First-principles data

monoclinic HfO2 (P21/c), W on Hf's site next to interstitial H, charge -1, spin 1, about C1 symmetry, nucleus: O with 2 Hf at 2.02 to 2.10 Å, 1 W at 2.04 Å and 1 H at 2.13 Å, 2.04 Å from the atom with the most spin | HSE | ¹⁷O A_iso 2.38 MHz | anisotropic part b of the ¹⁷O hyperfine interaction (A∥ = a_iso + 2b) -2.46 MHz | ¹⁷O quadrupole coupling constant -3.02 MHz | asymmetry parameter η 0.61 | integrated spin magnetization in the atom's Voronoi volume 0.056 electrons | s-orbital spin population in the atom's PAW sphere -0.001 electrons
cubic Y2O3 (Ia-3, #206), germanium-for-yttrium substitution (Ge(Y)), Y site type: 6 × O at mean 2.28 Å, spin polarization 0 μB at q = -1 and 1 μB at q = -2, metastable minimum used for q = -1 | DD-r2SCAN | (-1/-2) CTL above the VBM 5.54 eV | (-1/-2) CTL below the CBM 1.28 eV
diffusion of cobalt in bulk rhodium | RPBE (remark: the same calculation in r2SCAN missed its lab check) | Arrhenius activation energy for diffusion, including any point-defect formation term 3.21 eV
p(2×2)-reconstructed clean Si(100) with buckled dimers, one impact of a neutral 25 eV C atom, 0 K slab, normal-incidence trajectory whose line lies 1.79 Å from one Si at the top and 0.84 Å from another Si 1.4 Å under the top | PBEsol on r2SCAN geometries (remark: not checked against measurements; not converged with the k-mesh; one trajectory, not a mean; too near zero to tell its sign) | residual energy change of the relaxed slab with the C and everything it emitted, at rest, versus the pristine slab and the isolated projectile -1.84 eV
amorphous InGaO_x (In/Ga = 2/1), Ga atom (bonded to 4 O at 1.84 to 1.89 Å), defect-free, melt-quenched sample 3 | r2SCAN with semicore states (remark: such values missed their lab check; a learned potential made the glass) | ⁷¹Ga quadrupole coupling C_Q (eQV_zz/h) -11.1 MHz
fluorite CaF2, gold diffusing interstitially, path: the lowest for long-range travel, charge +1 | GGA-PBEsol (remark: not checked against measurements) | minimum eigenvalue of ΔPij = Pij(saddle) − ⟨Pij(ground state)⟩, averaged over orientations, P being the elastic dipole tensor (positive for expansion) -1.7 eV | second-largest eigenvalue of the migration dipole tensor P_sad − ⟨Pgs⟩, ground state averaged over its orientations, positive sign for dilation 7.7 eV | max. principal value of the migration dipole tensor, transition state minus orientational average of the ground state (> 0 for expansion) 9.0 eV
gas-phase ligand-exchange reaction WBr5 + SiCl4 → WBr4Cl + SiBrCl3 | transition-state theory with Eckart tunneling on PW6B95-D3(BJ)//ωB97X-D3(BJ) (remark: not checked against measurements; strong spin-orbit coupling is left out) | log10 of the bimolecular rate constant in cm³/(molecule·s) at 100 °C (high-pressure limit) -26.9 | log10 of the bimolecular rate constant in cm³/(molecule·s) at 200 °C (high-pressure limit) -24.5 | log10 of the bimolecular rate constant in cm³/(molecule·s) at 300 °C (high-pressure limit) -23.0 | log10 of the bimolecular rate constant in cm³/(molecule·s) at 400 °C (high-pressure limit) -21.9
PdSi (Pnma), off-center Cl on Pd's site | GGA-PBEsol (remark: not checked against measurements; a lower pair with a displaced host atom isn't counted; only metastable, as the same atoms are lower as a pair) | defect formation energy relative to the lowest-energy Cl site at the Pd-rich limit where a native defect becomes spontaneous 2.50 eV | ΔEf relative to the most stable Cl site (midpoint chemical potentials) 0.90 eV